Calculated properties

HSE06 on r2SCAN geometries gives an O atom (bonded to 1 In and 3 Zn; to 2 In and 2 Zn without the defect; 2.92 Å from the defect) at an O vacancy holding one H (charge -1; as H on metal; the missing O was bonded to 1 In, 1 Ga and 1 Zn; nearest metals Zn at 1.5 Å, Ga at 2.0 Å, In at 2.8 Å, In at 3.2 Å and Ga at 3.3 Å) in InGaZnO4 quenched into the amorphous state at 270 K ps⁻¹ (remark: such values missed their lab check; a learned potential made the glass; it may ionize in a larger cell; metals trap two of the electrons, and in HSE06 such forms are almost never as stable as charge +1) a ¹⁷O quadrupole coupling C_Q (eQV_zz/h) of 3.18 MHz.